Simulation summary

DD-PBE0 on HSE06 geometries predicts that a sulfur-for-oxygen substitution in rock-salt MgO (charge +1, spin 1/2, about D2h symmetry, nucleus: Mg with 5 O at 1.95 to 2.14 Å and 1 S at 2.31 Å, 2.31 Å from the atom with the most spin, mean of 2 alike) (remark: the isotropic part lacks core polarization) has a ²⁵Mg isotropic hyperfine coupling constant of 1.81 MHz and a b(²⁵Mg) = (A∥ − a)/2 of -0.08 MHz. r²SCAN on HSE06 geometries gives a complex of a magnesium-for-silicon substitution and a tin-for-silicon substitution in α-quartz SiO2 in P3221, no. 154 (charge -1, spin 1/2, about C1 symmetry, nucleus: Mg with 4 O at 1.82 to 2.01 Å, part of the defect, 2.01 Å from the atom with the most spin) (remark: HSE06, which gave the structure, may spread the hole too far; the isotropic part lacks core polarization) a ²⁵Mg isotropic hyperfine coupling constant of 3.46 MHz and a b(²⁵Mg) = (A∥ − a)/2 of -0.15 MHz. HSE06 gives a complex of a magnesium-for-silicon substitution and a magnesium-for-silicon substitution in 4H-SiC (4H polytype, charge -1, spin 3/2, on the hexagonal site of Si and the quasi-cubic site of Si, about C1 symmetry, nucleus: Mg with 4 C at 2.05 to 2.17 Å, part of the defect, 2.07 Å from the atom with the most spin) (remark: the isotropic part lacks core polarization) a ²⁵Mg isotropic hyperfine coupling constant of 2.28 MHz and a b(²⁵Mg) = (A∥ − a)/2 of 1.03 MHz.